First-principles data

We ran r2SCAN+rVV10 on a surface Ru atom (bonded to 9 Ru, and to C of the adsorbate; level with the adsorbate-free surface's top heavy atom) beside intact adsorbed CF3COOH on clean Ru(0001) (at a coverage of 0.99/nm²) and found that its shortest bond length Ru-Ru is 2.59 Å, its longest bond length Ru-Ru is 2.73 Å and its bond length Ru-C (to the adsorbate) is 2.12 Å.